## Li₇Cu [Fmmm]
vdW-DF2 results
density of states within about 0.2 eV of the Fermi level: 0.439 states/eV per atom

## VNi₄S₄ [I-42m], using the HfNi₄S₄ cell parameters
r2SCAN+rVV10 results
density of states within about 0.2 eV of the Fermi level: 1.125 states/eV per atom